Q: What does PET-MAD-S 1.6 (machine-learned potential) give for ZnHF in F-43m?
A: The formation energy is -0.88 eV per atom.

Task: estimate the DFT-LDA result for KLaCr2O6 in P4/mmm.
Answer: net magnetic moment 0.40 μB per atom